Formula & Case & Theory & Remark & Quadrupole coupling C_Q of ¹¹⁵In [MHz] \\
\hline
reduced-density amorphous InGaZnO4 (ρ = 4.75 g cm⁻³) & In atom (bonded to 5 O; to 6 O without the defect; 2.72 Å from the defect) at an O vacancy holding one H (charge +1; as H on metal; the missing O was bonded to 2 In and 1 Ga; nearest metals Ga at 1.8 Å, In at 2.3 Å, In at 2.7 Å, Zn at 3.2 Å and In at 3.5 Å) & HSE06 on r²SCAN geometries & such values missed their lab check, which had only other elements; a learned potential made the glass & 327 \\